## BaIn2Te4 (I422)
PBEsol results
E_form: -0.74 eV per atom

## Ba2PbSrO4 (Cmmm)
HSE06 results
E_form: -2.15 eV per atom

## ThSe2Cl2 (C2/m)
N12 results
remark: doubtful: it includes the strain energy of another functional's geometry
E_form: -1.60 eV per atom

## Ba3GaO4F (I4/mcm)
PBEsol results
E_form: -2.77 eV per atom